Crystal  Symmetry  Functional  Band centre from the valence band top (filled shells, Cl 3p) [eV]
CeHCl2  P6_3/mmc  r2SCAN+rVV10  -4.33